compound  system  functional  remark  isotropic ⁶⁹Ga hyperfine coupling a [MHz]  axial ⁶⁹Ga hyperfine coupling b (A∥ = a + 2b) [MHz]
GaN (gallium(III) nitride)  Mn_Ga-N_i complex, charge 0, spin 5/2, about C1 symmetry, nucleus: Ga with 4 N at 1.91 to 1.96 Å, 3.38 Å from the atom with the most spin  HSE06  a state with opposed spins is lower; not HSE06's ground state; the isotropic part lacks core polarization  35.1  4.64